Calculated properties

We ran DFT-r2SCAN on monoclinic TaMoCN (Cm) and found that its total magnetic moment per atom is 0.00 μB per atom.